When a P substitutional on S in platinum monosulfide [P4_2/mmc] ((001)-oriented, in-plane biaxial strain of -1%, 1 of 16 sites doped) is calculated with SevenNet-l3i5 (machine-learned potential), the substitution energy is 0.0 eV.